DFT results

[rev-vdW-DF2//r2SCAN+rVV10] EtOH adsorbed on GaAs(100)-(2×2), ending in As dimers with one H each, coverage 0.78 per nm², intact (remark: not checked against measurements): adsorption energy E_ads (negative = exothermic) = -0.40 eV
[r2SCAN+rVV10] MgCp2 adsorbed on Si0.5Ge0.5(100), with OH on each dimer's Si and H on its Ge, on alternate sides of the row, coverage 0.82 per nm², intact (remark: not checked against measurements; one random arrangement of the alloy): adsorption energy E_ads (negative = exothermic) = -0.86 eV